Calculated properties

- As1 Ga3 In1 P3 in Amm2: HSE longest center-to-vertex distance in the As coordination polyhedron 2.485 Å
- Al1 As1 Ga2 P2 in Imm2, biaxial ε_∥ = +3%, (010) plane: r²SCAN longest center-to-vertex distance in the As coordination polyhedron 2.483 Å, perpendicular strain ε_⊥ along the (010) normal -1.383 %